First-principles data

LAK on r2SCAN geometries gives an O atom (neighbours In at 2.11 Å (which has 4 O), In at 2.14 Å (4 O), In at 2.20 Å (5 O), In at 2.32 Å (6 O); 3.58 Å from the defect) at an O vacancy with one H 4.1 Å away (charge 0; as H on metal; the missing O was bonded to 2 In and 1 Zn; the metals nearest to the vacant site are In at 1.8 Å, In at 1.9 Å, Zn at 2.2 Å, Zn at 2.5 Å and In at 3.5 Å) in low-density a-InGaZnO4 (ρ = 5.24 g/cm³) (remark: not checked against measurements; a learned potential made the glass; this form is never the stable one in HSE06) an isotropic ¹⁷O hyperfine constant a_iso of -38.9 MHz, a smallest-magnitude principal value of the ¹⁷O hyperfine tensor of -31.0 MHz, a principal value of A(¹⁷O) with the second-largest magnitude of -31.1 MHz and an oxygen-17 principal hyperfine parameter A of largest magnitude of -54.6 MHz.